DFT results

At the r²SCAN level, Sr2Au3Zn4Sn [P-4m2] shows a states at the Fermi level of 0.44 per eV per atom.
At the r²SCAN level, La2Rh4ZnAs3 [P-4m2] shows a states at the Fermi level of 0.53 per eV per atom.
At the r2SCAN+rVV10 level, La4SiBi2 [I-42d] shows a states at the Fermi level of 0.66 per eV per atom.
According to r²SCAN, MgIrCu [Imma] has a states at the Fermi level of 0.50 per eV per atom.
At the r²SCAN level, NaEu3(SO4)4 [Pm] shows a states at the Fermi level of 0.63 per eV per atom.
At the r²SCAN level, La3Ni7Al2 [R-3m] shows a states at the Fermi level of 0.54 per eV per atom.
At the r²SCAN level, Rh2ZnGa [Pmma] shows a states at the Fermi level of 0.28 per eV per atom.
According to r²SCAN, Ti6Sn2C [Fm-3m] has a states at the Fermi level of 0.34 per eV per atom.
At the r²SCAN level, Nb4Mo2C3As3 [C2/c] shows a states at the Fermi level of 0.49 per eV per atom.
According to r²SCAN, TiMoP [P-62m] has a states at the Fermi level of 0.34 per eV per atom.
At the r²SCAN level, Au2Zn5 [C2/c] shows a states at the Fermi level of 0.29 per eV per atom.
At the r²SCAN level, CuTiS2 [R3m] shows a states at the Fermi level of 0.27 per eV per atom.
At the r²SCAN level, ordered Ta2.5Nb0.5Sn [P-4m2] shows a states at the Fermi level of 1.16 per eV per atom.
At the r2SCAN+rVV10 level, CaLaCo [C2/m] shows a states at the Fermi level of 0.77 per eV per atom.
At the r²SCAN level, GdNi2GeSi [I4mm] shows a states at the Fermi level of 0.66 per eV per atom.
According to r²SCAN, Ta3Rh [P4/mmm] has a states at the Fermi level of 0.73 per eV per atom.
According to r2SCAN+rVV10, ordered Ba0.5Ca0.5LaSe2 [P2/m] has a states at the Fermi level of 0.44 per eV per atom.
At the r²SCAN level, MgGaAl14 [Amm2] shows a states at the Fermi level of 0.37 per eV per atom.
At the r²SCAN level, CaScZn10 [Pmmm] shows a states at the Fermi level of 0.32 per eV per atom.
According to r²SCAN, ordered SrIn1.5Ga2.5 [P-4m2] has a states at the Fermi level of 0.22 per eV per atom.
At the r²SCAN level, Y10In3Sn3 [P-62m] shows a states at the Fermi level of 0.42 per eV per atom.
According to r²SCAN, Cr2CoNi9 [P4/mmm] has a states at the Fermi level of 1.22 per eV per atom.
According to r²SCAN, YIr2Al3 [P6/mmm] has a states at the Fermi level of 0.39 per eV per atom.
At the r²SCAN level, ScZr2Ru [Immm] shows a states at the Fermi level of 0.62 per eV per atom.
At the r²SCAN level, Ni6Pt5 [P1] shows a states at the Fermi level of 0.73 per eV per atom.
At the r²SCAN level, ordered CuGeAs1.5P0.5 [C2] shows a states at the Fermi level of 0.50 per eV per atom.
According to r²SCAN, TiCrB [C2/m] has a states at the Fermi level of 0.56 per eV per atom.
At the r²SCAN level, SrPd3P [P4mm] shows a states at the Fermi level of 0.36 per eV per atom.
According to r²SCAN, Y2CoPt [Pmc21] has a states at the Fermi level of 0.59 per eV per atom.
At the r²SCAN level, Au2Zn8In [C2/m] shows a states at the Fermi level of 0.24 per eV per atom.
According to r²SCAN, BaPt2In5 [Immm] has a states at the Fermi level of 0.27 per eV per atom.
At the r²SCAN level, Ca6Zn5Ge [Cmmm] shows a states at the Fermi level of 0.46 per eV per atom.